First-principles data

We ran r2SCAN+rVV10 on TiN (100) [Fm-3m] on a BaSnF6 (11-20) [R-3] substrate (remark: this method failed a lab check: work of separation) and found that its W$_{sep}$ is 1.20 J/m2.